ordered Ba0.5Ca0.5Cl2 (C2/c) | r2SCAN+rVV10 | energy of formation -2.9 eV/atom
Sr2MgIrO6 (I4/m) | r²SCAN | volume 12 Å³/atom
LiScS2 (R-3m) | r²SCAN | net moment 0.0 μB/atom
Sc2Pt2Sn (P4/mbm) | r²SCAN | density 10.47 g/cm³ | energy above competing phases 35 meV/atom | cohesive energy 5.69 eV/atom | states at Fermi level 0.50 per eV per atom
Na2GeCl6 (Fm-3m) | HSE | calculated least direct gap 3.01 eV
Mg3Zr4Al9 (R3m), spin-restricted | r²SCAN | volume 18 Å³/atom
KMnBi (P4/nmm) | r2SCAN+rVV10 | net moment 0.0 μB/atom
PaNiC2 (P4/nmm) | r²SCAN | largest atomic moment 0.59 μB | magnetisation 0.00 T | size of the spin polarisation at Fermi level 0.0 % | lead of parallel spins over the best other order -6.6 meV per magnetic atom
SrSb (P6_3/mmc) | r²SCAN | net moment 0.0 μB/atom
LiCo2Mn3O8 (Cm) | r²SCAN | energy of formation -1.9 eV/atom
Gd2Mn2I (P-6m2) | r2SCAN+rVV10 | energy of formation -0.4 eV/atom
FeB-type HfSi | r²SCAN | bulk modulus 160 GPa